Computed values

Formula	Symmetry	Case	Method	Remark	Result	lab value
KInTi2O6	I-42m	at 4 GPa	PW91	-	CBM effective mass 0.47 mₑ	-
wurtzite magnesia	P63mc	at 3 GPa	PBEsol	-	hole eff. mass (directional harmonic avg.) 0.844 mₑ	-
AlScIn2N4	P3m1	-	PBEsol	-	hole eff. mass (directional harmonic avg.) 0.542 mₑ	-
Na3AsS4	I-43m	on the lattice of Na3PS4	PBEsol	without LO-TO splitting	highest-frequency Γ mode without LO–TO splitting 395 1/cm	-
ZrSi2N4	Pm	-2.4% uniaxial strain along [010]	GFN1-xTB (tight binding)	doubtful	CBM effective mass 3.85 mₑ	-
AlB5N6	P-62m	+4.5% biaxial strain in the (0001) plane, other dimensions held	GFN1-xTB (tight binding)	doubtful: it relaxed to a cell whose proportions differ from the given one's by over 8%	energy relative to the unstrained structure 99.28 meV per atom; ⟨σ_∥⟩ (tension positive) 30.27 GPa	-
gallium(III) phosphide	R-3m	-	PBEsol	-	unit-cell parameter a 3.829 angstrom; unit-cell parameter c 19.07 angstrom; crystal density 4.143 g/cm³; average nearest-neighbor distance 2.287 angstrom	GaP (zincblende, F-43m): density = 4.15 g/cm³
NiFe3Si	P213	+1.2% biaxial strain in the (001) plane	SevenNet-l3i5 (machine-learned potential)	-	energy relative to the unstrained structure 2.287 meV per atom; ⟨σ_∥⟩ (tension positive) 2.668 GPa	-